DFT results

1. Hf2NbSn (P4/mmm): RPA@r2SCAN enthalpy of formation -0.28 eV/atom
2. MgCd2Zn3Se6 (P3m1): r2SCAN+D3(BJ)-ATM (remark: doubtful: it includes the strain energy of another functional's geometry) enthalpy of formation -0.88 eV/atom
3. Ag5InF8 (I-4): BLYP (remark: doubtful: it includes the strain energy of another functional's geometry) enthalpy of formation -1.44 eV/atom
4. Au3GeS4 (I-42m): r2SCAN+SOC enthalpy of formation -0.04 eV/atom